Formula, Space group, Case, Functional, Result
B2 RhAl, Pm-3m, -, r2SCAN, average linear TEC at T = 100 K 4.2 10⁻⁶/K; average linear TEC at T = 200 K 7.5 10⁻⁶/K; average linear TEC at room temperature 8.6 10⁻⁶/K; average linear TEC at T = 400 K 9.1 10⁻⁶/K; average linear TEC at T = 500 K 9.3 10⁻⁶/K; average linear TEC at T = 700 K 9.6 10⁻⁶/K
Cd4MgO5, I-4, holes, HSE06 + spin-orbit coupling, peak thermoelectric power factor per relaxation time at room temperature 20 ×10¹⁰ W/(m K² s); peak thermoelectric power factor per relaxation time at 600 K 43 ×10¹⁰ W/(m K² s); peak thermoelectric power factor per relaxation time at 900 K 54 ×10¹⁰ W/(m K² s)